Ni-Cd-Sn compound Ni3Cd2Sn2 (C2/m), (110)-oriented surface, d_slab = 3.9 Å by PBE → mean nearest-neighbor separation 2.495 Å, slab thickness between the outermost nuclei 3.187 Å, minimum nearest-neighbour distance 2.452 Å
AlIn7Ga4Te2Se10, freestanding sheet by PBEsol → mean nearest-neighbor separation 2.548 Å, z_max − z_min of the atomic positions 5.404 Å, lattice parameter a 7.875 Å, b lattice parameter 10.40 Å, mean In–neighbor distance (4 nearest neighbors) 2.668 Å, mean Al–neighbor distance (4 nearest neighbors) 2.548 Å
CuZnAsBr (R3m), freestanding sheet, thickness 1 layer by PBE+D3(BJ) → mean nearest-neighbor separation 2.422 Å, z_max − z_min of the atomic positions 3.828 Å, lattice parameter a 3.864 Å
Ir-Pt compound Ir3Pt (Pmmn), (010)-oriented surface, d_slab = 5.8 Å by PBEsol → mean nearest-neighbor separation 2.656 Å, slab thickness between the outermost nuclei 3.787 Å, minimum nearest-neighbour distance 2.630 Å
cubic boron monophosphide, (110)-oriented surface, d_slab = 8.0 Å by PBEsol → mean nearest-neighbor separation 1.920 Å, slab thickness between the outermost nuclei 6.688 Å, minimum nearest-neighbour distance 1.892 Å
h-magnesium monoxide (P63/mmc), (10-10)-oriented surface, d_slab = 9.1 Å by PBE → mean nearest-neighbor separation 2.000 Å, slab thickness between the outermost nuclei 7.060 Å, minimum nearest-neighbour distance 1.976 Å
CdSe (Fm-3m), (001) surface, 8.6 Å film by PBE → mean nearest-neighbor separation 2.819 Å, slab thickness between the outermost nuclei 5.817 Å, minimum nearest-neighbour distance 2.765 Å
ZrSeS2 (Pm), freestanding sheet, thickness of 2 layers by r²SCAN+D3(BJ) → mean nearest-neighbor separation 2.390 Å, z_max − z_min of the atomic positions 15.39 Å, mean interlayer spacing ⟨d⟩ 9.206 Å
hafnium niobium oxide (HfNbO4) (I41/a), (001)-oriented surface, d_slab = 5.2 Å by PBE → mean nearest-neighbor separation 1.957 Å, slab thickness between the outermost nuclei 4.408 Å, minimum nearest-neighbour distance 1.937 Å
tantalum niobium nitride (TaNb2N3) (Amm2), (010)-oriented surface, d_slab = 8.9 Å by PBE → mean nearest-neighbor separation 2.159 Å, slab thickness between the outermost nuclei 7.242 Å, minimum nearest-neighbour distance 2.054 Å
manganese iron germanide (MnFeGe4) (I422), (100)-oriented surface, d_slab = 8.9 Å by PBE → mean nearest-neighbor separation 2.429 Å, slab thickness between the outermost nuclei 7.783 Å, minimum nearest-neighbour distance 2.376 Å
GeBrI (P3m1), sheet, 2 layers by rev-vdW-DF2 → mean nearest-neighbor separation 2.899 Å, z_max − z_min of the atomic positions 9.972 Å, mean interlayer spacing ⟨d⟩ 6.593 Å
TiVGe2Si2 (C2), (100) surface, 4.2 Å film by PBEsol → mean nearest-neighbor separation 2.530 Å, slab thickness between the outermost nuclei 2.528 Å, minimum nearest-neighbour distance 2.519 Å
mercury zinc telluride (HgZn5Te6) (Cm), (010)-oriented surface, d_slab = 6.5 Å by r2SCAN → mean nearest-neighbor separation 2.623 Å, slab thickness between the outermost nuclei 5.051 Å, minimum nearest-neighbour distance 2.598 Å
PbTiCl6 (R3), sheet, 2 layers by rev-vdW-DF2 → mean nearest-neighbor separation 2.420 Å, z_max − z_min of the atomic positions 8.298 Å, mean interlayer spacing ⟨d⟩ 5.462 Å
Mg-Ni compound Mg2Ni (I4/mcm), (101)-oriented surface, d_slab = 7.9 Å by LDA → mean nearest-neighbor separation 2.463 Å, slab thickness between the outermost nuclei 6.560 Å, minimum nearest-neighbour distance 2.316 Å